Simulation summary

formula & symmetry & case & theory & surface energy [J/m²] \\
\hline
Ti₃SbH (111) & No. 221 & - & PBEsol & 1.45 \\
Y₃InN₂ (10-11) & No. 194 & - & r²SCAN+rVV10 & 1.44 \\
Ti6PtBi & Pm-3 & (211) surface & r2SCAN & 1.77 \\
AgBS₂ (102) & No. 122 & - & r2SCAN & 0.30 \\